First-principles data

1. cubic O₃Sc₂ (Ia-3), Ge at the Sc position (Ge_Sc), at the 8a Wyckoff position with 6 O nearest neighbours, average distance 2.12 Å: HSE06 (remark: the host's gap may be too narrow; this method missed its lab check) transition level above valence band (+1/-1) 4.21 eV, transition level below conduction band (+1/-1) 1.51 eV
2. diamond cubic Si, interstitial vanadium, energetically preferred configuration in each charge state: r2SCAN (remark: the spin is unsure) transition level above valence band (+1/0) 0.57 eV, pressure coefficient of the transition level's height above the valence band (+1/0) -14 meV/GPa, pressure coefficient of the transition level's depth below the conduction band (+1/0) -3 meV/GPa